Crystal; System; Functional; Remark; Result
acetylacetone (enol) adsorbed on fluorinated β-Ga2O3(010), with 2.9 terminal F and 8.7 bridging F per nm²; coverage 0.73 per nm², intact; r²SCAN+rVV10; the surface is metastable, as it has a lower form; "shortest interfacial O-Ga bond, adsorbate O to substrate Ga 1.93 Å; shortest H···F hydrogen-bond distance (adsorbate O-H donor) 1.96 Å"
Ga(CH3)3 + SiCl4 → Ga(CH3)2Cl + SiCl3CH3 TS (ligand exchange, gas phase); singlet path; ωB97X-D3(BJ); -; "magnitude of the imaginary wavenumber 203 cm⁻¹; q_Hirshfeld (first reactant fragment) 0.06 e"